First-principles data

| crystal | space group | theory | formation energy [eV per atom] |
|---|---|---|---|
| WCu | P2/m | r2SCAN meta-GGA | 0.1 |
| Rb3S2F | P63/m | r2SCAN+rVV10 | -1.7 |
| BaGe2O4 | P-1 | r2SCAN meta-GGA | -2.2 |
| Cu2Zr2O5 | P-1 | r2SCAN meta-GGA | -2.5 |
| Mo6Co5Si7 | C2/m | r2SCAN meta-GGA | -0.4 |
| ZnCoMn2O4 | I-42m | r2SCAN+U | -1.7 |
| PdGa2O5 | C2/m | r2SCAN meta-GGA | -1.5 |
| Cu2ZrO3 | I4/mmm | r2SCAN meta-GGA | -1.8 |